Simulation summary

RPBE gives the (103) surface of AgGe2Te3 [Immm] an energy of adsorption of CO (GGA-RPBE) of -0.01 eV. RPBE predicts that the (105) surface plane of Cu2Au3 [I4/mmm, no. 139] has an energy of adsorption of CO (GGA-RPBE) of -0.42 eV. RPBE predicts that the (111) surface plane of CsK2 [Fd-3m, no. 227] (remark: relaxed again to a volume 9% larger than its try's) has an energy of adsorption of CO (GGA-RPBE) of -0.11 eV, an energy of adsorption of COOH (GGA-RPBE) of -0.95 eV and a DFT-RPBE adsorption energy of CO relative to that of COOH of 0.85 eV. RPBE predicts that the (110) surface plane of Ti4ON [Cmmm, no. 65] has an energy of adsorption of CO (GGA-RPBE) of -2.04 eV. RPBE gives the (101) surface plane of NaPtCu [Imma, no. 74] an energy of adsorption of CO (GGA-RPBE) of -1.60 eV. RPBE gives the (100) surface plane of ScIrAs [Pnma, no. 62] an energy of adsorption of CO (GGA-RPBE) of -1.10 eV. RPBE predicts that the (0001) surface plane of Ta2Fe3Ga [P6_3/mmc, no. 194] has an energy of adsorption of CO (GGA-RPBE) of -1.581 eV. RPBE predicts that the (010) surface plane of SrPdIn2 [Cmcm, no. 63] has an energy of adsorption of CO (GGA-RPBE) of -0.46 eV. RPBE predicts that the (01-11) surface plane of Ti2W [P-3m1, no. 164] (slab: large) has an energy of adsorption of CO (GGA-RPBE) of -2.506 eV. RPBE predicts that the (0001) surface plane of Ta2MnFe3 [P6_3/mmc, no. 194] has an energy of adsorption of CO (GGA-RPBE) of -1.95 eV. RPBE predicts that the (0001) surface plane of Ba2Ag7 [R-3m, no. 166] (remark: relaxed again to a volume 9% larger than its try's) has an energy of adsorption of CO (GGA-RPBE) of -0.40 eV, a RPBE-calculated carbon adsorption energy ΔE_C* of 3.83 eV and a relative adsorption energy Ead(C) − Ead(CO) at the RPBE level of 4.24 eV. RPBE gives the (105) surface of PuIrGe2 [Immm] an energy of adsorption of CO (GGA-RPBE) of -1.476 eV. RPBE predicts that the (114) surface plane of Pt4Cu3Si [I4/mmm, no. 139] has an energy of adsorption of CO (GGA-RPBE) of -1.37 eV. RPBE predicts that ErAgPb [P-62m, no. 189] has an energy of adsorption of CO (GGA-RPBE) of -1.02 eV. RPBE gives the (111) surface plane of Y2Ir6B [Fm-3m, no. 225] an energy of adsorption of CO (GGA-RPBE) of -2.099 eV. RPBE predicts that the (001) surface of Hf4ZrC4 [I4/m] has an energy of adsorption of CO (GGA-RPBE) of -2.482 eV.